Simulation summary

Crystal	Space group	Theory	Mass-specific isochoric heat capacity at 298 K [kJ/(kg K)]
Mg2SnF6	P-31m	r2SCAN	0.681
KAuF₄	I4/mcm	r2SCAN	0.412
stannite-type Cu₂ZnGeS₄	-	r2SCAN	0.457
Cs₃Fe₂S₄	Pnma	r2SCAN+rVV10	0.329
3R-MoTe₂	R3m	r2SCAN+rVV10	0.201
AlAsO₃	R3̄	r2SCAN+rVV10	0.572
C₄H₁₄MnN₈O₆	P1̄	r2SCAN+rVV10	1.09
anosovite-type Ta₃N₅	-	r2SCAN	0.234
buetschliite-type K₂Mn(SeO₃)₂	-	r2SCAN+U	0.573
Sc₂S₃	Pnma	r2SCAN	0.603
SrCuCr₂O₈	P1̄	r2SCAN	0.572
inverse weberite ZnFeF₅·2H₂O	-	r2SCAN+U	0.878
CuScSe2	C2/m	r2SCAN	0.356
NaCa₂Al₂(PO₄)₂(OH)F₄·2H₂O	P2₁/m	r2SCAN	0.856
AgCN4H4	P-1	r2SCAN+rVV10	0.650
CuAlSnSe₄	I4̄	r2SCAN+rVV10	0.311